Calculated properties

| Formula | Space group | System | Functional | Remark | Defect formation energy [eV] |
|---|---|---|---|---|---|
| Ba1 Cl1 K3 Se2 | No. 123 | neutral point defect Vac_Cl, vs. pure elements, 28 atoms/cell | PBEsol | doubtful | 4.2 |
| ordered GaSe0.75S0.25 | No. 156 | neutral point defect Ga_i, vs. pure elements, 32 atoms/cell | PET-MAD-S 1.6+D3(BJ) (machine-learned potential) | - | 1.6 |
| zinc germanium nitride | No. 156 | neutral point defect H_i, vs. pure elements, 36 atoms/cell | PBE+D3 | doubtful: it includes the strain energy of another functional's geometry | 0.6 |
| Mo3 S3 Se3 Te2 W1 | No. 6 | neutral point defect S_Se (site 3 of 3), vs. pure elements, 24 atoms/cell | PBE+D3(BJ) | - | -0.4 |
| C1 Hf1 Mo1 | No. 62 | neutral point defect Hf_i, vs. pure elements, 24 atoms/cell | vdW-DF2 | doubtful: it includes the strain energy of another functional's geometry | 7.7 |
| ordered AlP0.375As0.625 | No. 8 | neutral point defect Vac_Al (site 1 of 8), vs. pure elements, 32 atoms/cell | PBE+D3(BJ) | doubtful: it includes the strain energy of another functional's geometry | 4.1 |
| Hf2 S5 Te1 Zr1 | No. 156 | neutral point defect Vac_Zr, vs. pure elements, 36 atoms/cell | LDA | doubtful: it includes the strain energy of another functional's geometry | 9.2 |
| MgZnO2 | Cm | neutral Mg vacancy (site 2 of 3), 36-atom cell, from the pure elements | MACE-MPA-0 (machine-learned potential) | - | 6.6 |